First-principles data

monoclinic Sr2H3B5O11 (space group #5) | hybrid DFT (HSE06) | calculated largest energy gap near the Fermi level 7.306 eV | calculated HOMO-LUMO gap 7.306 eV
monoclinic Ba3Mn3Zn3Se8S (space group #8), dopants far apart | DFT (PBEsol) (remark: not the ground state) | total spin moment per cell 30 Bohr magnetons | largest on-site spin moment 4.416 Bohr magnetons | E_int of the pair (< 0 for attraction) -0.118 eV
geikielite (MgTiO3) (space group R-3), Te substituting for Mg, 1 in 8 | DFT (r2SCAN) | substitution energy E_sub 8.97 eV
hexagonal Y6NiIn2 (space group #189), Zr_Y (14-fold site), 1 in every 18 substituted | DFT (r2SCAN) | substitution energy E_sub 0.20 eV
tetragonal Ru2CoAl2 (space group #139), (101) slab, 9.0-Å-thick slab | HISS | electron work function 3.86 eV
rhombohedral Ge7Si5C2 (space group #160), V_Ge^{×} (site 7 of 7), 42 atoms per supercell, pure elements as reference | SevenNet-l3i5 (machine-learned potential) | formation enthalpy 1.46 eV
tetragonal SnGeSi2O8 (space group #81), N_O (next to 1 Si), 1 in every 16 substituted | DFT (r2SCAN) | substitution energy E_sub 4.93 eV
SrPt4ZnSb (space group P-1), neutral Pt vacancy (site 2 of 4), 42-atom cell | HISS | near-Fermi-level density of states (DOS, window half-width ≈ 0.4 eV) 0.255 states/eV per atom
orthorhombic La2Zn4InGa (space group #25) | DFT (r2SCAN) | near-Fermi-level density of states (DOS, window half-width ≈ 0.4 eV) 0.401 states/eV per atom | mixing energy relative to LaZn2In and LaZn2Ga in the Pmma structure 11.40 meV per atom
WAs2 (space group C2/m), Ir substituting for W, 1 in 12 | hybrid DFT (HSE06) | near-Fermi-level density of states (DOS, window half-width ≈ 0.4 eV) 0.271 states/eV per atom
orthorhombic AgCrSnSe4 (space group #74) | DFT (r2SCAN) | crystallographic density D_x 5.908 g/cm3 | mean nearest-neighbour distance 2.590 Å | unit-cell parameter a 7.692 Å | cell length b 7.921 Å | lattice constant c 10.97 Å | mean separation ⟨d⟩ between silver and its 4 closest neighbors 2.600 Å; vs lab value: AgCrSnSe4 (phase not stated): density 5.96 g/cm³ (experimental density)
orthorhombic WIr2Rh (space group #38), Au_Ir (site 2 of 3), 1 in every 16 substituted | DFT (r2SCAN) | near-Fermi-level density of states (DOS, window half-width ≈ 0.4 eV) 0.610 states/eV per atom